Simulation summary

Ru$_3$TaN$_4$ (#164); WC; magnetic moment: 0.00 Bohr magnetons per atom